Calculated properties

According to LDA, Pb substituting for Al in Cu2Al2S3Se (C2) (1 in 8) (remark: doubtful: it includes the strain energy of another functional's geometry) has a substitution energy E_sub of 2.9 eV.
According to LDA, Sb substituting for Te in InGaSTe (P-6m2) (1 in 8) (remark: doubtful: it includes the strain energy of another functional's geometry) has a substitution energy E_sub of 0.9 eV.
According to PBEsol, Ti incorporated on the Ir sublattice in IrCuS2 (P21/m) (1-in-8 replacement) has a substitution energy E_sub of -2.0 eV.
According to r2SCAN, Tl incorporated on the In sublattice (3-fold site) in In2AgBa2 (C2/m) (1-in-12 replacement) has a substitution energy E_sub of 0.2 eV.
At the PBEsol level, W incorporated on the Zr sublattice in SnPt6Zr (P4/mmm) (1-in-4 replacement) shows a substitution energy E_sub of 3.9 eV.
At the HSE06 level, Al incorporated on the Ga sublattice in GaMg2Ba2 (P-1) (1-in-6 replacement) shows a substitution energy E_sub of 0.4 eV.
At the HSE06 level, Cl incorporated on the S sublattice (site 1 of 2) in Ge4SSe3 (Pm) (1-in-4 replacement) (remark: doubtful: it includes the strain energy of another functional's geometry) shows a substitution energy E_sub of 0.8 eV.
At the r²SCAN+rVV10+SOC level, In incorporated on the Ta sublattice (11-fold site) in pentatantalum trisilicide (Ta5Si3) (Fmmm) (1-in-20 replacement) (remark: doubtful: it includes the strain energy of another functional's geometry) shows a substitution energy E_sub of 3.1 eV.
At the r2SCAN level, Zn substituting for Ga in VGa2Al8 (P-1) (1 in 6) shows a substitution energy E_sub of 0.0 eV.
At the r2SCAN level, Hg incorporated on the Ga sublattice (site 1 of 3) in Ga4CuAu3Sr2 (C222) (1-in-12 replacement) shows a substitution energy E_sub of 0.5 eV.
At the PET-OMat-S (machine-learned potential) level, N incorporated on the S sublattice (site 4 of 5) in Mo2Sn2S7Te (Cm) (1-in-28 replacement) shows a substitution energy E_sub of 1.2 eV.
According to rev-vdW-DF2, Te incorporated on the Se sublattice in SnHf2S5Se (P3m1) (1-in-4 replacement) has a substitution energy E_sub of 0.9 eV.
At the r²SCAN+rVV10 level, Nb substituting for Ir in IrO2 (P42/mnm) (1 in 8) shows a substitution energy E_sub of -5.7 eV.
According to r2SCAN, Ag incorporated on the Li sublattice in lithium manganese(III) oxide (LiMnO2) (Fddd) (1-in-8 replacement) has a substitution energy E_sub of 4.8 eV.
According to r2SCAN, Ge incorporated on the Bi sublattice in Bi2SrO6 (P-31m) (1-in-6 replacement) has a substitution energy E_sub of -0.8 eV.
At the r2SCAN level, Ru incorporated on the Ir sublattice in iridium diphosphide (IrP2) (P21/c) (1-in-12 replacement) shows a substitution energy E_sub of 1.0 eV.
According to HSE06, In incorporated on the Pb sublattice in α-lead(IV) oxide (1-in-8 replacement) (remark: doubtful: it includes the strain energy of another functional's geometry) has a substitution energy E_sub of -0.2 eV.
At the r²SCAN+rVV10 level, O incorporated on the N sublattice (next to 1 Al, 2 Ga and 1 In) in Al2Ga5InN8 (C222) (1-in-16 replacement) shows a substitution energy E_sub of -0.9 eV.
At the AM05 level, V substituting for Ti in SnB2TiO6 (R-3) (1 in 4) (remark: doubtful: it includes the strain energy of another functional's geometry) shows a substitution energy E_sub of 2.7 eV.
According to r2SCAN, Pb incorporated on the Sc sublattice in a sheet of scandium thiophosphate (ScPS4) (1-in-6 replacement) has a substitution energy E_sub of 5.1 eV.
According to r2SCAN, Ag incorporated on the Si sublattice in wurtzite-stannite Cu2MgSiSe4 (1-in-4 replacement) has a substitution energy E_sub of 2.4 eV.
At the r2SCAN level, Br incorporated on the Ge sublattice (4-fold site) in Al6Ge5 (R-3c) (1-in-20 replacement) shows a substitution energy E_sub of 1.4 eV.
According to r²SCAN+rVV10, Sn incorporated on the Rh sublattice in RhInSr3O6 (R-3c) (1-in-4 replacement) has a substitution energy E_sub of 0.2 eV.
At the PET-OMat-S (machine-learned potential) level, Fe on a lattice site in rhombohedral antimony (R-3m) (1-in-32 replacement) shows a substitution energy E_sub of 1.7 eV.
At the r2SCAN level, Au incorporated on the Pt sublattice (site 2 of 2) in Pt4ScMgSi2 (Amm2) (1-in-12 replacement) shows a substitution energy E_sub of 1.0 eV.
At the HSE06 level, Au substituting for Mg (10-fold site) in BaMg8Al4 (I4/mmm) (1 in 32) (remark: doubtful) shows a substitution energy E_sub of -1.2 eV.
At the r²SCAN+rVV10 level, Mg incorporated on the Zn sublattice (site 3 of 3) in zinc silicate-V (Imma) (1-in-8 replacement) shows a substitution energy E_sub of -3.0 eV.
According to HSE06, Hf incorporated on the Zr sublattice (site 2 of 2) in AuZr4C2As (P-6m2) (1-in-16 replacement) has a substitution energy E_sub of 0.0 eV.
At the optB86b-vdW level, Au substituting for Pt in RuPtAl2 (P4/mmm) (1 in 8) (remark: doubtful: it includes the strain energy of another functional's geometry) shows a substitution energy E_sub of 1.6 eV.
At the vdW-DF-cx level, Sb substituting for Al in RuAl2 (I4/mmm) (1 in 32) (remark: doubtful: it includes the strain energy of another functional's geometry) shows a substitution energy E_sub of 2.0 eV.
At the HSE06 level, Nb incorporated on the Hf sublattice in TiHfGe (P4/nmm) (1-in-8 replacement) shows a substitution energy E_sub of 0.5 eV.
At the r2SCAN level, Rh incorporated on the W sublattice in orthorhombic tungsten diphosphide (1-in-12 replacement) shows a substitution energy E_sub of 0.6 eV.